Compound	Symmetry	System	Functional	Remark	Defect formation energy [eV]
PdHfSi	#62	neutral interstitial hydrogen atom (H(i)), 24-atom cell, μ_i = μ_i(pure element)	GGA-PBEsol	-	0.1
CoIrCaSi2	#119	neutral calcium-on-iridium antisite (CaIr), 25-atom cell, μ_i = μ_i(pure element)	LDA	doubtful: it includes the strain energy of another functional's geometry	3.9
Sn3Ga3Nb10	#1	neutral missing gallium atom (VGa) (next to 2 Ga and 8 Nb), 32-atom cell, μ_i = μ_i(pure element)	r2SCAN+SOC	doubtful: it includes the strain energy of another functional's geometry	3.3
Al2In3Sc3N8	#156	neutral scandium-on-aluminum antisite (ScAl) (site 1 of 2), 32-atom cell, μ_i = μ_i(pure element)	r2SCAN+rVV10	-	-0.5